Simulation summary

NbTa (#221)
functional: DFT (PBE)
cell volume per atom: 18.2 Å³/atom

CN2Nb3 (#187), neutral point defect N_C, vs. pure elements, 24 atoms/cell
functional: WC
remark: doubtful: it includes the strain energy of another functional's geometry
E_f: -2.56 eV